DFT results

CuAl2-type FeGe2(112) surface was studied in r2SCAN, where its surface energy equals 1.17 J m⁻².
AlVO4(010) surface (P2/c, monoclinic) was studied in r2SCAN, where its surface energy equals 0.97 J m⁻².